First-principles data

crystal	case	functional	remark	change in the ferromagnetic slab's spin moment on coating [μB per molecule]
bare Co(0001)	ordered monolayer of the phosphonic acid C2H7O3P (R-PO(OH)2 → RPO3H* + ½ H2, R = ethyl), 4.76 molecules per nm², 1 per cell	r2SCAN+rVV10 on rev-vdW-DF2 geometries	not checked against measurements; uncertain by about 0.2 μB	0.3